Calculated properties

DD-RSH-CAM gives Br on As's site in cubic BAs (F-43m) a maximum stable charge state, q_max of 2 e and a lower limit of the stable charge states of 0.00 e.
HSE06 predicts that a Fe substitutional on In in ordered In0.25Al0.75P (No. 215) (ordered phase of the alloy) (remark: this method missed its lab check) has a maximum stable charge state, q_max of 0.00 e and a lower limit of the stable charge states of -1 e.
r²SCAN with HSE06 band edges predicts that a Mo substitutional on Al in ordered Ga0.875Al0.125As (No. 216) (ordered phase of the alloy) has a maximum stable charge state, q_max of 1 e and a lower limit of the stable charge states of -1 e.
DD-RSH-CAM gives a F interstitial in ordered Mg0.5Zn0.5O (No. 26) (ordered phase of the alloy) (remark: a lower state may be missing; the guest may have taken a host atom's site; this method missed its lab check) a maximum stable charge state, q_max of 1 e.